Simulation summary

OsO2Cl2, neutral Cl-on-Os antisite defect in a sheet, calculated in a cell of 20 atoms by hybrid DFT (HSE06) → work function Φ 7.68 eV
MnFe2CoPt2 (1 1 0) surface (space group P4mm), 3.7-Å-thick slab by DFT (LDA) → work function Φ 4.97 eV
WPt8 (0 0 1) surface (space group I4/mmm), 7.8-Å-thick slab by DFT (r2SCAN) → work function Φ 5.49 eV
Pd8SbP2 (space group C2/m), (100) surface, 3.5 Å film by DFT (LDA) → work function Φ 4.81 eV
Zr2Ti2CN3 (11-20) surface (space group R3m), 4.7-Å-thick slab by WC → work function Φ 2.97 eV
BiSb3Te6 (1 0 0) surface (space group Imm2), 4.3-Å-thick slab by r2SCAN+SOC → work function Φ 4.18 eV
PdTeI2, substitutional S impurity at the I site (2-fold site) in a sheet, S doping level: 25% by TASK (remark: doubtful) → work function Φ 6.23 eV
Fe2Co2PtNi (10-10) surface (space group P-3m1), 14.0-Å-thick slab by DFT (r2SCAN) → work function Φ 4.34 eV
LiInF3, film with its surfaces parallel to the (001) planes, film thickness ~13 Å, plane indexed on the ordered lattice by DFT (PBEsol) → work function Φ 5.43 eV
AcFBrI, substitutional O impurity at the F site in a sheet, 1/9 substitution by DFT (r2SCAN) (remark: doubtful) → work function Φ 7.09 eV
Ti4WGe3 (1 0 1) surface (space group I4/mcm), 4.5-Å-thick slab by optB88-vdW → work function Φ 4.25 eV
IrCoGe2 (1 1 0) surface (space group P4/mmm), 8.2-Å-thick slab by DFT (PBEsol) → work function Φ 4.85 eV
Be2Zr (11-20) surface (space group P6/mmm), 9.5-Å-thick slab by DFT (r2SCAN) → work function Φ 3.95 eV
ZnBr2, neutral Br vacancy in a sheet, 36-atom cell by hybrid DFT (HSE06) → work function Φ 3.52 eV
Zr2Ni4GaSb (10-10) surface (space group P-3m1), 3.6-Å-thick slab by hybrid DFT (HSE06) → work function Φ 3.55 eV
W2Co3Ni3 (space group R32), (10-10) surface, 5.8 Å film by hybrid DFT (HSE06) (remark: doubtful) → work function Φ 4.34 eV
HfPd2Cu (1 1 0) surface (space group P4/mmm), 4.7-Å-thick slab by DFT (PBEsol) (remark: doubtful) → work function Φ 4.27 eV
CoCr2Se4 (0 0 1) surface (space group C2/m), 16.3-Å-thick slab by SOGGA → work function Φ 4.73 eV
Sc2In2S (11-20) surface (space group R-3m), 5.2-Å-thick slab by EV93 → work function Φ 3.21 eV
V9Ir (1 0 0) surface (space group C2/m), 12.0-Å-thick slab by HSEsol → work function Φ 3.84 eV
Ru5Ni (space group R32), (10-10) surface, 6.6 Å film by hybrid DFT (HSE06) → work function Φ 4.48 eV
CuGe (space group P63/mmc), (11-20) surface, 11.3 Å film by DFT (PBEsol) → work function Φ 4.69 eV
HfMn2P2 (1 0 0) surface (space group I4/mmm), 7.6-Å-thick slab by DFT (PBEsol) → work function Φ 4.51 eV
CoPtNi2Si5 (11-20) surface (space group P3m1), 7.5-Å-thick slab by hybrid DFT (HSE06) → work function Φ 4.87 eV